* CaN₂Th (space group No. 141): HSE total magnetic moment per atom 0.0 μB per atom